Crystal & Space group & System & Functional & Remark & Result \\
\hline
FeNiP & Pm & - & DFT (PBEsol) & - & maximum atom-resolved spin moment 2.089 μB \\
monoclinic PdPt₃GeSi₃ & #6 & under 5 GPa pressure & revPBE & - & average DOS within approximately ±0.2 eV of the Fermi level 0.242 states/eV per atom \\
hexagonal TlZnLa & #194 & - & DFT (PBE) & - & average DOS within approximately ±0.2 eV of the Fermi level 0.702 states/eV per atom \\
monoclinic FeCuI₄ & #8 & - & DFT-LDA & doubtful & volume per atom 27 Å³/atom \\